T-phase (P42/nmc) HfO$_{2}$ (110) film with 6 layers of metal ions and vacuum on both sides, orientation given for a 3.6 × 3.6 × 5.2 Å bulk cell, each surface with 1 NH in place of 1 O per 26 Å² by r2SCAN on r2SCAN+rVV10 geometries (remark: not checked against measurements; the film left that phase as it relaxed, and what it became depends on the search; the bare film was held to its symmetry) -> reaction energy relative to the bare film per O replaced by NH, with NH$_{3}$ consumed and H$_{2}$O released (negative if favorable) 0.103 eV